compound; space group; system; theory; remark; result
O10Pb4Zr3; I4/mmm; -; WC; -; cell volume per atom 15 Å³ per atom
AlAsB2P2; I-4m2; -; DFT-PBEsol; -; calculated lowest direct band-gap energy E_dir 0.559 eV
CsRb3H4Po4; Imm2; -; DFT-PBEsol; -; "density of states within about 0.4 eV of the Fermi energy 0.430 states/eV per atom; formation energy referenced to the Amm2 phases of RbHPo and CsHPo 2.130 meV/atom"
AlFe; Pm-3m; -; DFT-PBEsol; -; net magnetization 0.4 μB per atom
CdCs2F6Rb; C2/m; -; SevenNet-0 (machine-learned potential); -; formation energy per atom -2.3 eV per atom
CaRh2Sc; P4/mmm; -; LDA (VWN)+SOC; doubtful; "density of states within about 0.2 eV of the Fermi energy 0.417 states/eV per atom; average Fermi velocity 6.083 10⁵ m/s"
HfN4Ti2Zr; Pmm2; -; DFT-PBEsol; -; cell volume per atom 10 Å³ per atom
As2In5N3; R3m; -; HISS; -; calculated Eg 0.0 eV
Cd2HgMg2Te5; Imm2; -; DFT-PBEsol; -; calculated Eg 1.0 eV
cubic AgCl6Cs2In; -; -; PBEsol+SOC; doubtful: it includes the strain energy of another functional's geometry; formation energy per atom -1.4 eV per atom
Li2O4Rb2Th; C2/m; -; DFT (LDA); -; average electron effective mass 0.46 m_e
NbSi8Ti3; Cm; -; DFT-PBEsol; -; "density of states within about 0.4 eV of the Fermi energy 0.347 states/eV per atom; Hill shear modulus 111.3 GPa; polycrystalline Young's modulus (Hill) 267.3 GPa; highest Gamma-point phonon wavenumber of the calculated cell 464.0 cm-1; formation energy referenced to the Cmcm phases of NbSi2 and TiSi2 -2.712 meV/atom; Poisson's ratio (Hill) 0.201"
CoGeTi2; F-43m; -; DFT (r2SCAN); without LO-TO splitting; highest-frequency Γ mode without LO–TO splitting 292 cm-1
Ge2Si3Sn; I-4m2; uniaxial strain ∥ [001]: -3.6%; vdW-DF3-opt2; doubtful: the gap is so narrow that the bands may be crossed or inverted; calculated lowest direct band-gap energy E_dir 0.060 eV
GeS2; P3_121; +1.5% equibiaxial strain in (0001), other strain components zero; hybrid DFT (HSE06); -; lowest Γ-point phonon frequency excluding acoustic modes (imaginary reported as negative) 45.30 cm-1
CoLaY; Immm; -; DFT (r2SCAN); -; formation energy per atom 0.0 eV per atom